Calculated properties

fluorinated wurtzite ZnO(0001), with 5.6 bridging F per nm², after adsorbing 5.5 HF per nm², 1.08 nm² cell by r2SCAN+rVV10 (remark: a rebuilt layer, which a real surface needn't reach; from a provisional projection; the polar slab has an unscreened field) -> avg. ICOHP(O–Zn) before modification (intact back bonds, lifted surface O bound to 1 added H) -1.94 eV, mean ICOHP per surviving O–Zn back bond on the modified surface (lifted surface O bonded to 1 of the added H atoms) -1.67 eV